Computed values

* stannite Cu₂ZnGeSe₄ (I4̄2m), Fe substituting for Cu (FeCu), 1 out of 8: LDA (remark: doubtful: the moment doesn't fit the electron count, so bands are partly filled on this k-mesh) net spin moment of the cell 3.374 μB, largest spin moment on one atom 2.846 μB